Computed values

Crystal & Symmetry & Functional & Mixing energy relative to Pd$_{4}$Au$_{3}$Al and Ni$_{4}$Au$_{3}$Al in the I4/mmm structure [meV atom⁻¹] \\
\hline
Ni$_{5}$Pd$_{3}$Au$_{6}$Al$_{2}$ & No. 5 & PBEsol & 20.53 \\